At the LDA level, zinc-blende AlP (space group F-43m) (-0.5% biaxial strain in the (110) plane) shows a strain-induced change in total energy of 0.596 meV atom⁻¹ and a direction-averaged in-plane stress σip (positive for tension) of -0.906 GPa.
At the GGA-PBEsol level, SnHfSrBaO6 (space group No. 47) (+1.6% strain along [010], no Poisson relaxation) (remark: doubtful) shows a directionally averaged hole effective mass (harmonic mean) of 1.150 m_e.